First-principles data

Y$_3$Si$_2$I (P-3m1) | PBEsol (remark: without LO-TO splitting) | highest-frequency Γ mode without LO–TO splitting: 290 cm-1
CuAl$_5$ (P2/m) | EAM (force field) (remark: without LO-TO splitting) | highest-frequency Γ mode without LO–TO splitting: 399 cm-1
ordered Sb$_2$Se$_{1.5}$Te$_{1.5}$ (Pm) | PET-OMAD-S+D3(BJ) (machine-learned potential) (remark: without LO-TO splitting) | highest-frequency Γ mode without LO–TO splitting: 194 cm-1
TiMoC (P3m1) | SevenNet-0 (machine-learned potential) (remark: without LO-TO splitting) | highest-frequency Γ mode without LO–TO splitting: 580 cm-1
Mo$_3$S$_4$SeTe (Cm) | PET-OMat-S+D3(BJ) (machine-learned potential) (remark: without LO-TO splitting) | highest-frequency Γ mode without LO–TO splitting: 438 cm-1
CdHgSSe (P3m1) | LDA (remark: without LO-TO splitting) | highest-frequency Γ mode without LO–TO splitting: 264 cm-1
Sn$_2$GeSe$_6$ (P-31m) | PET-OMAD-S+D3(BJ) (machine-learned potential) (remark: without LO-TO splitting) | highest-frequency Γ mode without LO–TO splitting: 246 cm-1
InSbSeTe$_2$ (R3m) | PET-MAD-S 1.6+D3(BJ) (machine-learned potential) (remark: without LO-TO splitting) | highest-frequency Γ mode without LO–TO splitting: 187 cm-1
HfZrTiN$_3$ (Imm2) | PET-MAD-S 1.6 (machine-learned potential) (remark: without LO-TO splitting) | highest-frequency Γ mode without LO–TO splitting: 548 cm-1
ordered In$_{0.5}$Ga$_{0.5}$S (P3m1) | PET-MAD-S 1.6+D3(BJ) (machine-learned potential) (remark: without LO-TO splitting) | highest-frequency Γ mode without LO–TO splitting: 331 cm-1
CdInAlO$_4$ (R3m) | PBEsol (remark: without LO-TO splitting) | highest-frequency Γ mode without LO–TO splitting: 672 cm-1
ordered Sc$_{0.5}$In$_{0.5}$N (R-3m) | PBEsol (remark: without LO-TO splitting) | highest-frequency Γ mode without LO–TO splitting: 611 cm-1
CdHgZn$_2$S$_4$ (Cm) | PET-MAD-S 1.6 (machine-learned potential) (remark: without LO-TO splitting) | highest-frequency Γ mode without LO–TO splitting: 327 cm-1
Ti$_2$N$_2$O (Cmc2$_1$) | MACE-MPA-0 (machine-learned potential) (remark: without LO-TO splitting) | highest-frequency Γ mode without LO–TO splitting: 743 cm-1
KYF4 (R-3m) | PBEsol (remark: without LO-TO splitting) | highest-frequency Γ mode without LO–TO splitting: 448 cm-1
PbSnTe$_3$ (R3m) | PBE (remark: without LO-TO splitting) | highest-frequency Γ mode without LO–TO splitting: 151 cm-1